Computed values

r²SCAN+rVV10 predicts that a 2-atom Re cluster on hydroxylated monoclinic HfO2(-111), with 2.3 terminal OH and 2.3 bridging OH per nm² (lowest form found, including any reaction with the surface) (remark: this method missed its lab check; may include a change of the surface itself; it reacts with the surface, and a lower structure may well be missing) has an E_b/n relative to isolated adatoms (positive = attractive) of 1.76 eV.
ωB97M-V//r²SCAN+rVV10 with a CCSD(T) cluster correction predicts that the reaction O-Sb(OEt)2* + H2S → O-Sb(OEt)(SH)* + EtOH (co-reactant's ligand exchange; following O-H* + Sb(OEt)3 → O-Sb(OEt)2* + EtOH; the grafted Sb is bonded to one O of the surface) on α-cristobalite SiO2(101) with single silanols (one OH per surface Si) at 4.9 per nm² (1.63 nm² cell) (remark: not checked against measurements) has an adsorption energy before reaction (negative if bound) of -0.41 eV, a reaction energy with both reactants and products at infinite separation of 0.11 eV, a reaction energy to the adsorbed product state, referenced to the separated reactants, before desorption of 0.10 eV and an energy needed to release the adsorbed product into the gas phase of 0.02 eV.